SevenNet-l3i5 (machine-learned potential) predicts that Mo₂Ni₃P [P6₃/mmc, no. 194] (-2.25% biaxial strain in the (10-10) plane, other dimensions held) has a total energy per atom referenced to zero strain of 25.41 meV per atom and a ⟨σ_∥⟩ (tension positive) of -16.12 GPa.
PET-OMat-S (machine-learned potential) predicts that delta′-niobium nitride (+3% biaxial strain in the (0001) plane, other dimensions held) has a total energy per atom referenced to zero strain of 44.04 meV per atom and a ⟨σ_∥⟩ (tension positive) of 20.19 GPa.
GFN1-xTB (tight binding) predicts that Ga₇P₆As [R3m, no. 160] (+2.25% shear strain between [0001] and [1-100]) has a total energy per atom referenced to zero strain of 1.223 meV per atom and a stress in shear of 0.774 GPa.
DFT-PBEsol gives NaTaN2 [R-3m] (+1.5% biaxial strain in the (0001) plane) a total energy per atom referenced to zero strain of 7.792 meV per atom and a ⟨σ_∥⟩ (tension positive) of 7.020 GPa.
MACE-MPA-0 (machine-learned potential) predicts that CaAgO₂ [Cmme, no. 67] (+2.4% uniaxial strain along [001], other dimensions held) has a total energy per atom referenced to zero strain of 2.979 meV per atom and an axial stress under uniaxial loading (tensile positive) of 2.825 GPa.
DFT-PBEsol gives MgIr₂O₄ [Fd3̄m, no. 227] (+2% biaxial strain in the (001) plane) a total energy per atom referenced to zero strain of 4.588 meV per atom and a ⟨σ_∥⟩ (tension positive) of 3.228 GPa.
SevenNet-0+D3(BJ) (machine-learned potential) gives In₂GaAlO₆ [P6̄m2, no. 187] (+2.25% uniaxial strain along [0001], other dimensions held) a total energy per atom referenced to zero strain of 4.798 meV per atom and an axial stress under uniaxial loading (tensile positive) of 5.854 GPa.
PET-MAD-S 1.6 (machine-learned potential) predicts that Cs2LiSbBr6 [Amm2] (+1.5% shear strain between [001] and [100]) has a total energy per atom referenced to zero strain of 0.098 meV per atom and a stress in shear of 0.099 GPa.
DFT-PBEsol predicts that ZnGa₂Se₄ (zinc gallium selenide) [Ama2, no. 40] (+1% biaxial strain in the (001) plane) has a total energy per atom referenced to zero strain of 0.609 meV per atom and a ⟨σ_∥⟩ (tension positive) of 0.610 GPa.
MACE-MPA-0 (machine-learned potential) gives MnFePd [I4mm, no. 107] (+1.2% shear strain between [001] and [100]) (remark: doubtful: it relaxed to a cell whose proportions differ from the given one's by over 8%) a total energy per atom referenced to zero strain of 0.558 meV per atom and a stress in shear of 1.077 GPa.
PET-OMAD-S+D3(BJ) (machine-learned potential) gives CsSrCl₃ (cesium strontium chloride) [Cm, no. 8] (+0.75% uniaxial strain along [100]) (remark: doubtful) a total energy per atom referenced to zero strain of 0.203 meV per atom and an axial stress under uniaxial loading (tensile positive) of 0.143 GPa.
MACE-MPA-0+D3(BJ) (machine-learned potential) predicts that InGa₄P₃As₂ [R3m, no. 160] (+2% biaxial strain in the (10-10) plane, other dimensions held) has a total energy per atom referenced to zero strain of 9.752 meV per atom and a ⟨σ_∥⟩ (tension positive) of 3.338 GPa.